{"compound": "monoclinic ZrO2", "space_group": "P21/c", "system": "C on O's site next to Mg on Zr's site, charge -1, spin 1/2, on the O site with 3 Zr at a mean 2.09 Å, about C1 symmetry, nucleus: O with 4 Zr at 2.05 to 2.28 Å, 2.59 Å from the atom with the most spin", "method": "HSE06 hybrid DFT", "remark": "this charge is never the stable one", "p-projected spin magnetization within the atom's PAW sphere [electrons]": 0.013}
{"compound": "h-BN", "space_group": "P63/mmc", "system": "Mg on B's site next to O on N's site, at the measured lattice, charge -1, spin 1/2, about Cs symmetry, nucleus: O with 2 B at 1.40 to 1.41 Å and 1 Mg at 2.01 Å, part of the defect, 3.48 Å from the atom with the most spin", "method": "HSE06 hybrid DFT", "p-projected spin magnetization within the atom's PAW sphere [electrons]": 0.018}
{"compound": "ordered Hf0.5Zr0.5O2", "space_group": "Pc", "system": "Cr replacing Hf, polar orthorhombic phase, Hf and Zr in alternate (001) planes, charge -2, spin 2, about C1 symmetry, nucleus: O with 1 Hf at 2.01 Å, 1 Cr at 2.09 Å and 1 Zr at 2.11 Å, 2.09 Å from the atom with the most spin", "method": "HSE06 hybrid DFT", "p-projected spin magnetization within the atom's PAW sphere [electrons]": -0.007}
{"compound": "alpha-quartz SiO2", "space_group": "P3221", "system": "Ga on Si's site next to Ge on Si's site, charge +1, spin 1, about C1 symmetry, nucleus: O with 1 Si at 1.61 Å and 1 Ga at 1.74 Å, 2.82 Å from the atom with the most spin", "method": "HSE06 hybrid DFT", "p-projected spin magnetization within the atom's PAW sphere [electrons]": 0.070}
{"compound": "disilicon dinitride oxide (Si2N2O)", "space_group": "Cmc21", "system": "pair made of B replacing Si and Al replacing Si, charge 0, spin 1, about C1 symmetry, nucleus: N with 1 B at 1.58 Å, 1 Si at 1.77 Å and 1 Al at 1.93 Å, with the most spin", "method": "HSE06 hybrid DFT", "p-projected spin magnetization within the atom's PAW sphere [electrons]": 0.533}
{"compound": "alpha-aluminum oxide", "system": "pair made of Ga replacing Al and C replacing O, charge +1, spin 1/2, about C1 symmetry, nucleus: O with 4 Al at 1.83 to 1.99 Å, 2.74 Å from the atom with the most spin", "method": "HSE06 hybrid DFT", "remark": "this charge is never the stable one", "p-projected spin magnetization within the atom's PAW sphere [electrons]": 0.018}
{"compound": "monoclinic HfO2", "space_group": "P21/c", "system": "C on O's site next to Ca on Hf's site, charge -1, spin 1/2, on the O site with 3 Hf at a mean 2.08 Å, about C1 symmetry, nucleus: O with 1 C at 1.47 Å and 3 Hf at 2.19 to 2.23 Å, 1.47 Å from the atom with the most spin", "method": "HSE06 hybrid DFT", "p-projected spin magnetization within the atom's PAW sphere [electrons]": 0.041}
{"compound": "tetragonal rutile tin dioxide", "system": "pair made of an O vacancy and Ga replacing Sn, charge +2, spin 1/2, about Cs symmetry, nucleus: O with 1 Ga at 2.19 Å and 2 Sn at 2.20 to 2.21 Å, with the most spin", "method": "HSE06 hybrid DFT", "p-projected spin magnetization within the atom's PAW sphere [electrons]": 0.721}
{"compound": "β-gallium(III) oxide", "space_group": "C2/m", "system": "pair made of Ge replacing Ga and Ca replacing Ga, charge +1, spin 1/2, on the Ga site with 4 O at a mean 1.84 Å and the Ga site with 6 O at a mean 2.00 Å, about C1 symmetry, nucleus: O with 2 Ga at 1.91 to 2.07 Å and 1 Ca at 2.31 Å, with the most spin", "method": "HSE06 hybrid DFT", "p-projected spin magnetization within the atom's PAW sphere [electrons]": 0.680}
{"compound": "MgO", "space_group": "Fm-3m", "system": "Sc on Mg's site next to a vacancy of Mg, charge +1, spin 1, about C2v symmetry, nucleus: O with 6 Mg at 2.08 to 2.14 Å, 2.94 Å from the atom with the most spin, mean of 4 alike", "method": "HSE06 hybrid DFT", "remark": "HSE06, which gave the structure, may spread the hole too far", "p-projected spin magnetization within the atom's PAW sphere [electrons]": 0.025}
{"compound": "wurtzite AlN", "space_group": "P63mc", "system": "Co on Al's site, charge -1, spin 3/2, about C3v symmetry, nucleus: N with 3 Al at 1.84 Å and 1 Co at 2.03 Å, 2.03 Å from the atom with the most spin", "method": "HSE06 hybrid DFT", "p-projected spin magnetization within the atom's PAW sphere [electrons]": 0.029}
{"compound": "rutile germania", "system": "Pd replacing Ge, charge -1, spin 1/2, about C2h symmetry, nucleus: O with 2 Ge at 1.80 Å and 1 Pd at 2.08 Å, 2.08 Å from the atom with the most spin, mean of 2 alike", "method": "HSE06 hybrid DFT", "p-projected spin magnetization within the atom's PAW sphere [electrons]": 0.080}